First-principles data

## W₁₃Ta₃ (Amm2, No. 38)
EAM (force field) results
Voigt–Reuss–Hill shear modulus: 137.7 GPa
E_VRH: 356.0 GPa
Hill-averaged Poisson ratio: 0.292
polycrystalline longitudinal sound velocity: 4.992 km s⁻¹
shear sound speed (polycrystalline): 2.704 km s⁻¹
Debye temperature derived from elastic moduli: 355.4 K

## Pb4Ge7C5 (Pm)
SOGGA results
D(E) averaged from about 0.4 eV below to about 0.4 eV above EF: 0.286 states/eV per atom

## Cu2HgGeSeTe3 (Cm), +2.4% biaxial strain in the (001) plane, other dimensions held
HSE06 results
remark: doubtful
calculated Eg^dir: 0.228 eV

## LaMg₂Lu (Fm3̄m, No. 225)
PBEsol results
a: 7.588 Å
ρ: 5.510 g/cm3
average nearest-neighbour interatomic distance: 3.286 Å

## PtHf₂Se₃Te₃ (Cm, No. 8), under uniaxial strain of +1.6% in the [100] direction, other dimensions fixed
HSE06+D3 results
calculated energy gap: 0.79 eV

## Hg₂CdMgSe₄ (I4̄2m, No. 121), (110) plane strained biaxially by +3%
SevenNet-0 (machine-learned potential) results
E(ε) − E(0): 10.54 meV per atom
average in-plane stress (tensile positive): 1.912 GPa

## K₂TeBrCl₅ (I4mm, No. 107), under uniaxial strain of +2.4% in the [100] direction, other dimensions fixed
evGW0@r2SCAN results
calculated energy gap: 4.19 eV

## wurtz-kesterite ZnAg₂SiS₄, uniaxial strain ∥ [001]: +0.5%
HSE06 results
longest center-to-vertex distance in the Si coordination polyhedron: 2.135 Å
avg. transverse strain εT: -0.167 %

## hcp Cu (P63/mmc), +1.5% biaxial strain in the (0001) plane
PBEsol results
remark: without LO-TO splitting
highest-frequency Γ mode without LO–TO splitting: 261 cm⁻¹

## AlGa₂NiCu₂Ti₃ (Amm2, No. 38)
r2SCAN results
calculated energy gap: 0.00 eV

## Co₂Ir₅SiGe₃ (P3m1, No. 156)
PBEsol results
D(E) averaged from about 0.4 eV below to about 0.4 eV above EF: 0.721 states/eV per atom

## TiPd2Ag4 (C2/m), +0.5% uniaxial strain along [010]
OFR2 results
D(E) averaged from about 0.2 eV below to about 0.2 eV above EF: 0.471 states/eV per atom

## GaPd₂ (I4/mcm, No. 140)
HSE06 results
remark: without LO-TO splitting
highest-frequency Γ mode without LO–TO splitting: 272 cm⁻¹

## Gd2AgZn (P4/mmm), +1% biaxial strain in the (001) plane
r2SCAN results
net spin moment: 3.75 μB/atom

## Cu3Pt2Ni (P3m1)
PBEsol results
cell volume per atom: 12.7 Å3/atom

## Ga₃Ag₄ (I4mm, No. 107)
MACE-MPA-0 (machine-learned potential) results
ΔEf: 0.00 eV/atom

## MoCo4Ga3 (P4/mmm)
PBEsol results
ρ: 9.599 g/cm3
average nearest-neighbour interatomic distance: 2.467 Å
a: 2.740 Å
lattice parameter c: 12.46 Å
average distance from the Mo site to its 8 nearest neighbors: 2.596 Å

## scandium sesquiselenide (Fddd, No. 70), under uniaxial strain of +3% in the [001] direction, other dimensions fixed
PBEsol results
directional harmonic mean hole mass ⟨1/mh*⟩⁻¹: 0.315 m_0
E(ε) − E(0): 6.079 meV per atom
uniaxial stress σ (positive in tension): 2.899 GPa

## CHN (I4mm, No. 107), at 2 GPa
HSE06+D3 results
calculated Eg^dir: 8.147 eV
median optical transition energy E_med: 11.31 eV

## Sn₆PdCu (R3̄, No. 148), same cell size and shape as CuAuSn₆
r2SCAN results
D(E) averaged from about 0.2 eV below to about 0.2 eV above EF: 0.433 states/eV per atom

## In₃Cu₂Ti₃ (P6̄2m, No. 189), (0001) plane strained biaxially by +1.6%
PBEsol results
calculated energy gap: 0.00 eV

## Ta3Cr2Mo4 (P-3m1)
optB88-vdW results
D(E) averaged from about 0.2 eV below to about 0.2 eV above EF: 0.618 states/eV per atom

## WTaCSi (R3m, No. 160)
MACE-MPA-0 (machine-learned potential) results
cell volume per atom: 13.4 Å3/atom

## Cd₂PbSTe₂ (Imm2, No. 44), (001) plane strained biaxially by +1.5%
LDA results
calculated energy gap: 0.85 eV